Simulation summary

DFT (PBE) run on Sn3GeO8 (Pmm2), neutral Sn vacancy (site 6 of 6), 24-atom cell, from the pure elements finished: formation energy = 11.17 eV
vdW-DF-cx run on trigonal Si2CGe (#156), N-for-C substitution (N_C), 1 of 9 replaced finished: density of states within about 0.4 eV of the Fermi level = 0.211 states/eV per atom
PET-OMAD-S (machine-learned potential) run on trigonal Cd8S4Te3Se (#156) finished: formation energy = -0.49 eV/atom
BLYP run on aluminium chloride (AlCl3), Ge-for-Al substitution (Ge_Al) in a sheet, x_Ge = 12.5% finished: electron affinity = 6.35 eV